First-principles data

Crystal	Symmetry	System	Method	Remark	Result
Pd12Zn3Bi	P4/mmm	Cu-for-Zn substitution (site 2 of 2), substitution level 1/6	r²SCAN+SOC	doubtful: it includes the strain energy of another functional's geometry	substitution energy 1.08 eV
Fe3B4	Immm	(010) facet, 4.4 Å thick layer	GGA-PBEsol	-	work function 5.50 eV
CaAuAl2	Cmcm	(001) surface, 10.5 Å film	r²SCAN	-	density of states within about 0.2 eV of the Fermi level 0.480 states/eV per atom
Y2ZrSb3	I4/mmm	P-for-Sb substitution (next to 2 Y and 4 Zr), substitution level 1/15	BEEF-vdW	-	density of states within about 0.4 eV of the Fermi level 0.291 states/eV per atom
Rh4Pt	I4/m	(101) facet, 9.7 Å thick layer	vdW-DF3-opt1	-	density of states within about 0.2 eV of the Fermi level 1.610 states/eV per atom
Co2Pd6Ni	Fmmm	(100) facet, 5.7 Å thick layer	GGA-PBEsol	-	density of states within about 0.2 eV of the Fermi level 1.242 states/eV per atom; spin polarisation near the Fermi level -68.37 %; largest spin moment on one atom 2.166 μB
MoSi2-type Cr2Al	-	vanadium-for-Cr substitution, substitution level 1/18	SCAN+rVV10	-	density of states within about 0.4 eV of the Fermi level 0.705 states/eV per atom
Na2Ti6O13	C2/m	Pb-for-Na substitution, substitution level 1/4	r²SCAN+rVV10	-	substitution energy 2.40 eV
NbPd	C2/m	(100) facet, 4.5 Å thick layer	r²SCAN+SOC	-	computed band gap 0.00 eV
Ta3Nb4CN6	I4mm	O substituting for N (site 3 of 6), 3.33% O	HSE12	-	density of states within about 0.4 eV of the Fermi level 0.277 states/eV per atom
Sc2Te3	R-3c	-	GGA-PBEsol	-	formation energy -1.19 eV per atom
Pd12In3Sb	P4/mmm	neutral Sb-on-In antisite (site 1 of 2), 32-atom supercell	r²SCAN+SOC	-	density of states within about 0.4 eV of the Fermi level 0.518 states/eV per atom
HfRuPtSi2	I-4m2	(100) facet, 5.9 Å thick layer	r²SCAN	-	surface energy 2.23 J/m²
SrYPt2P2	P-3m1	(11-20) facet, 8.2 Å thick layer	GGA-PBEsol	-	work function 3.96 eV
In7AsSb6	R3m	neutral Sb vacancy defect (site 4 of 6), 42-atom host supercell, chemical potentials taken from the elemental phases	GGA-PBEsol	-	formation energy 2.12 eV
Pt5Se7Te3	Cm	2D slab, layer count 2	r²SCAN	doubtful	electron affinity 5.14 eV
MgZn2P2	P-3m1	(11-20) surface, 3.9 Å film	r²SCAN	-	electron affinity 3.39 eV
InAlAsSb	Pmn21	(110) facet, 11.2 Å thick layer	r²SCAN	-	electron affinity 3.82 eV
Cs2KRhF6	Fm-3m	-	GGA-PBEsol	-	volume 18.3 Å³ per atom
Ga5Al3P2As6	Pm	Cd-for-Ga substitution (site 5 of 5), substitution level 1/10	r²SCAN+rVV10	-	computed widest gap near the Fermi level 1.368 eV; computed gap between filled and empty levels 0.000 eV
GeBiTe3	P-31m	2D slab, 1 layer thick	r²SCAN+D3(BJ)-ATM	-	cleavage energy 0.23 J/m²
Cs3H2F	Immm	Ba-for-Cs substitution (site 2 of 2), substitution level 1/27	optPBE-vdW	doubtful: it includes the strain energy of another functional's geometry	substitution energy 0.26 eV
La2GeS5	Pbam	(100) facet, 7.7 Å thick layer	HSE12	-	computed band gap 1.68 eV
Mn2CoSn	F-43m	-	r²SCAN	-	density of states within about 0.2 eV of the Fermi level 0.852 states/eV per atom; mean Fermi velocity 2.966 10⁵ m/s; spin polarisation near the Fermi level -58.74 %; largest spin moment on one atom 3.511 μB
Ru4Al3B2	P4/mmm	neutral Al-on-B antisite, 36-atom cell, from the pure elements	BEEF-vdW	doubtful: it includes the strain energy of another functional's geometry	formation energy 1.78 eV
CaY2ZrP4	P2/m	Ti-for-Zr substitution, substitution level 1/4	HSE06	-	density of states within about 0.4 eV of the Fermi level 0.101 states/eV per atom
In5Ga3PAs7	Pmm2	Al-for-Ga substitution (next to 3 As and 1 P), substitution level 1/6	GGA-PBEsol	-	computed gap between filled and empty levels 0.000 eV
In3GaSe4	Cm	Pb-for-In substitution (site 3 of 3), substitution level 1/12	LDA	doubtful: it includes the strain energy of another functional's geometry	substitution energy 1.19 eV
Mg5Al9	R-3m	neutral Mg interstitial, 56-atom cell	GGA-PBEsol	-	density of states within about 0.4 eV of the Fermi level 0.400 states/eV per atom
PdAuSn	I4mm	(110) facet, 12.5 Å thick layer	GGA-PBEsol	-	density of states within about 0.2 eV of the Fermi level 0.305 states/eV per atom
Cu2ZrS3	-	sheet	HISS	-	ionization potential 6.26 eV
Y2TaPd9	P4/mmm	neutral B interstitial, 24-atom cell	r²SCAN	-	density of states within about 0.4 eV of the Fermi level 0.533 states/eV per atom